{"compound": "α-cristobalite SiO2(101) with single silanols (one OH per surface Si) at 4.9 per nm²", "system": "reaction Mg-O-H* + HfCl4 → Mg-O-HfCl3* + HCl (next cycle's ligand exchange; following O-H* + MgCp2 → O-Mg(C5H5)* + CpH and then O-Mg(C5H5)* + H2O → O-Mg(OH)* + CpH; the grafted Mg is bonded to two O and one OH of the surface), surface supercell of 1.63 nm²", "method": "r2SCAN+rVV10", "remark": "other bonds change too; the reference surface relaxed to a lower form", "Bader charge of the reacting O atom at the transition state [e]": -1.31, "Bader charge of the reacting H atom at the transition state [e]": 0.36, "Bader charge of the reacting Hf atom at the transition state [e]": 2.44, "Bader charge of the reacting Cl atom at the transition state [e]": -0.40}